r2SCAN predicts that C substituting for P in ZnSnPSb in I212121 (1 in 8) has a ΔE_sub of 2.99 eV. HSE06 gives the (110) surface of NbAuAl in I4mm (8.4 Å film) a theoretical VBM–CBM gap of 0.00 eV. PET-OMat-S (machine-learned potential) predicts that MgLaNi2Ga2 in P-3m1 has an elastic stiffness coefficient c44 of 35.97 GPa, a Poisson's ratio (Hill) of 0.304, a polycrystalline longitudinal elastic wave velocity vl of 4.502 km/s, a S-wave velocity of the polycrystalline material of 2.388 km/s and a Debye temperature derived from elastic moduli of 301.6 K. HSE06 predicts that S_i⁰ in InCoTiS3 in P21/m (36-atom simulation cell) has a total spin moment ms of the cell of 12 Bohr magnetons and a maximum site-projected spin moment of 2.084 Bohr magnetons. PBEsol predicts that a (110) slab of V5Al4 in I4/mmm (thickness t = 12.2 Å) has a density of states within about 0.2 eV of the Fermi energy of 0.735 states/eV per atom. PBEsol predicts that In6AlGa3P2As8 in C2 has a ΔEf of -0.24 eV atom⁻¹. PBEsol gives Li4CaSc3 in Cmmm a K0 of 31 GPa. MACE-MPA-0 (machine-learned potential) gives Pt3Pd in P63/mmc a polycrystalline shear modulus in the Voigt-Reuss-Hill approximation of 36.67 GPa, a Young's modulus (Voigt–Reuss–Hill average) of 103.8 GPa, an elastic stiffness coefficient c11 of 267.0 GPa, an elastic stiffness coefficient c12 of 209.0 GPa, an elastic stiffness coefficient c13 of 144.5 GPa and an elastic stiffness coefficient c33 of 322.3 GPa. HSE06 predicts that a (10-10) slab of Sr3RhIn3Sn2 in P-62m (thickness t = 13.3 Å) has a vacuum work function of 3.10 eV. PBEsol predicts that Zn_Al in CuInAl in Ima2 (dopant: Zn, 25%) has a density of states within about 0.4 eV of the Fermi energy of 0.356 states/eV per atom. PBEsol gives the (010) surface of RbGeF2Cl in P21/m (18.0 Å film) a conduction band minimum below the vacuum level of 2.57 eV. LDA gives a (11-20) slab of MgSnO3 in R3c (thickness t = 7.9 Å) an ionisation energy of 6.84 eV.